DFT results

Within evGW0, Ga2GeTe (I-42d) is found to have a calculated band gap of 1.14 eV.
Within r2SCAN with independent particles and HSE06's gap, at long wavelengths, AuSeO3 (P-1) is found to have a long-wave birefringence by independent particles of 0.315 and a long-wave refractive index by independent particles of 2.13.